DFT results

At the optB88-vdW level, ordered Sr₀.₅Ca₀.₅ClBr (space group P-1) shows an energy of formation of -2.61 eV per atom.
According to HSEsol, L10 VIr (space group P4/mmm) (remark: without LO-TO splitting) has a top optical phonon of 265 cm⁻¹.
At the PET-OMat-S (machine-learned potential) level, intermetallic Au₃Cu₂In (space group P-6m2) (same cell size and shape as Au₃Ag₂In) shows a lowest optical phonon at the zone centre (negative if imaginary) of 13.52 cm⁻¹.
According to DFT (PBEsol), Cs2K2GaI5 (space group C2) has a shear modulus (Hill average) of 4.96 GPa, a Young's modulus (Hill average) of 12.93 GPa, a highest zone-centre vibration of the computed cell of 104.1 cm⁻¹, an energy of mixing from K4GaI5 and Cs4GaI5 in the I4 structure of 12.65 meV/atom, a Poisson's ratio (Hill average) of 0.303 and a longitudinal speed of sound in a polycrystal of 2.170 km/s.
At the vdW-DF-C09 level, Al4La (space group I4/mmm) shows a volume of 21.1 Å³ per atom.
According to DFT (PBEsol), ordered AlP₀.₄As₀.₆ (space group I-4m2) (-1% biaxial strain parallel to (110)) has a lowest optical phonon at the zone centre (negative if imaginary) of 74.13 cm⁻¹, a mean electronic relative permittivity of 8.982 and a long-wavelength refractive index (mean over directions) of 2.997.
According to DFT (LDA), ZrPdGe (space group F-43m) (on the lattice of TiPdGe) has a calculated band gap of 0.82 eV.
According to EAM (force field), L12 PdCu₃ (at 3 gigapascals) has a lowest optical phonon at the zone centre (negative if imaginary) of 148.6 cm⁻¹.
At the DFT (r2SCAN) level, intermetallic VRu₂ (space group Immm) (+1.6% (100) biaxial strain, out-of-plane dimension fixed) shows a mean distance to the nearest neighbour of 2.675 Å, a shortest distance from Ru to its first shell of neighbours of 2.675 Å and a longest distance from Ru to its first shell of neighbours of 2.775 Å.
At the hybrid DFT (HSE06) level, In2GaTe2Se (space group P-3m1) shows a bulk modulus of 49 GPa.
At the HISS+SOC level, chalcopyrite CuBSe₂ (-4.5% (100) biaxial strain, out-of-plane dimension fixed) shows a calculated smallest direct gap of 2.313 eV, an energy relative to the unstrained cell of 53.35 meV/atom and a mean in-plane stress, positive in tension of -12.47 GPa.
According to DFT (LDA), 2H-tungsten ditelluride (space group P6₃/mmc) (+2.4% (0001) biaxial strain, out-of-plane dimension fixed) (remark: without LO-TO splitting) has a top optical phonon of 240 cm⁻¹.
According to PET-OMAD-S (machine-learned potential), TlSe-type KInS₂ has a shear modulus (Hill average) of 13.58 GPa, a Young's modulus (Hill average) of 34.49 GPa, an elastic constant C11 of 44.51 GPa, an elastic constant C12 of 10.26 GPa, an elastic constant C13 of 8.13 GPa and an elastic constant C33 of 93.11 GPa.
At the revTPSS level, the platinum nickel sulfide PtNiS₄ (space group C2/m) shows a density of states within about 0.2 eV of the Fermi level of 0.307 states/eV per atom.
At the hybrid DFT (HSE06) level, Be₆S₅O (space group P31m) shows a calculated smallest direct gap of 4.763 eV.
According to r²SCAN+rVV10, Cd2La2CuAgP4 (space group Cm) has a volume of 21.7 Å³ per atom.
At the MACE-MPA-0 (machine-learned potential) level, Hf2Zr2O (space group P4/mmm) shows a volume of 18.6 Å³ per atom.
According to r²SCAN+SOC, the yttrium indium nitride Y₃InN (space group Pm-3m) has a density of states within about 0.2 eV of the Fermi level of 0.396 states/eV per atom.
According to rVV10, B19 WIr has a density of states within about 0.2 eV of the Fermi level of 0.652 states/eV per atom and a mean Fermi velocity of 5.541 10⁵ m/s.
According to hybrid DFT (HSE06), Rb₂HgSiSe₄ (space group I-42m) (remark: without LO-TO splitting) has a top optical phonon of 411 cm⁻¹.
At the CHGNet 0.3.0 (machine-learned potential) level, Ba₂Bi₂O₂S₃ (space group C2/m) (-2.25% biaxial strain parallel to (100)) shows a volume of 24.8 Å³ per atom.
At the B3PW91 level, ordered Hg₀.₆Zn₀.₄Te (space group I-4m2) (-2.4% uniaxial deformation along [001]) (remark: doubtful: the k-mesh, or the interpolation on it, may be too coarse) shows a calculated band gap of 0.86 eV.
At the SevenNet-0 (machine-learned potential) level, HfTi2SnC4 (space group P3m1) shows a volume of 14.5 Å³ per atom.
At the GAM level, intermetallic LaHfNi₂ (space group Amm2) shows a density of states within about 0.2 eV of the Fermi level of 0.915 states/eV per atom and a mean Fermi velocity of 2.616 10⁵ m/s.
According to DFT (PBEsol), intermetallic LaAuGa₆ (space group P4/mmm) (+2% (100) biaxial strain, out-of-plane dimension fixed) (remark: without LO-TO splitting) has a top optical phonon of 237 cm⁻¹.
According to hybrid DFT (HSE06), SnGeSi₄ (space group P3m1) (at 4 gigapascals) has a calculated smallest direct gap of 1.049 eV.
According to DFT (r2SCAN), the potassium sodium titanium fluoride KNaTiF₆ (space group P312) has a static permittivity of 5.5.
According to DFT (PBEsol), YAgTeSe (space group Cmm2) (remark: doubtful) has a mean electronic relative permittivity of 11.24 and a long-wavelength refractive index (mean over directions) of 3.353.
At the DFT (PBEsol) level, Li₂ScTlS₂Se₂ (space group P1) (-2.25% [010] uniaxial strain, lateral dimensions fixed) shows a calculated smallest direct gap of 1.876 eV.
According to DFT (r2SCAN), Ag2O3 (space group Fdd2) (+1.5% uniaxial strain along [001]) has an energy relative to the unstrained cell of 0.329 meV/atom and a uniaxial stress, positive in tension of 0.557 GPa.
According to DFT (PBEsol), Ga₃Al₄P₆As (space group R3m) has a transverse speed of sound in a polycrystal of 3.777 km/s and an elastic Debye temperature of 455.6 K.
According to PET-OMat-S (machine-learned potential), Ti3N4 (space group R-3m) has an elastic constant C44 of 89.32 GPa, a Poisson's ratio (Hill average) of 0.349, a longitudinal speed of sound in a polycrystal of 8.124 km/s, a transverse speed of sound in a polycrystal of 3.912 km/s and an elastic Debye temperature of 606.1 K.